compound  space group  theory  effective mass of holes in the a–b plane [m0]  effective hole mass along the crystallographic c axis [m0]
LiAuBr2  R-3m  r²SCAN+rVV10  1.7  1.2